DFT results

BaCaBeSb2 (Cmc21), +0.8% biaxial strain in the (100) plane
functional: r²SCAN
E_strained − E_unstrained: 0.861 meV/atom
average in-plane normal stress (+ tensile, − compressive): 0.566 GPa

CaLa2HfO6 (calcium lanthanum hafnium oxide) (R3)
functional: EV93
relative permittivity εr (electronic contribution, averaged over directions): 4.290
polarization-averaged long-wavelength refractive index: 2.071
birefringence n∥ − n⊥ relative to the optic axis: -0.068

PbGe5 (P-4m2)
functional: PBEsol
formation energy per atom: 0.14 eV atom⁻¹

Rb2PbCd2S4 (C2/m)
functional: HSE06
formation energy per atom: -0.90 eV atom⁻¹

BiAlF6 (bismuth aluminum fluoride) (R-3), at 8 gigapascals
functional: r²SCAN
computed energy band gap: 5.87 eV

Rb2SeCl4I2 (I4/mmm)
functional: BLYP
computed energy band gap: 1.51 eV

CaYPt2 (P4/mmm), +0.75% uniaxial strain along [001]
functional: PET-OMat-S (machine-learned potential)
lowest zone-center optical phonon frequency (negative if imaginary): 67.07 1/cm

Sc2HfO5 (scandium hafnium oxide) (C2/c), constrained to the Lu2HfO5 lattice
functional: PBEsol
low-frequency dielectric constant: 30.3

HfZrTi2P2 (hafnium zirconium titanium phosphide) (I4mm)
functional: r²SCAN
lowest zone-center optical phonon frequency (negative if imaginary): 125.6 1/cm

GaTeH (P-1)
functional: rVV10
atomic volume: 25.4 Å3/atom

CdZn3Hg2S5Se (Cm)
functional: LDA
atomic volume: 21.9 Å3/atom

BaPdO3 (barium palladium oxide) (P63mc)
functional: MN12-SX
computed energy band gap: 3.96 eV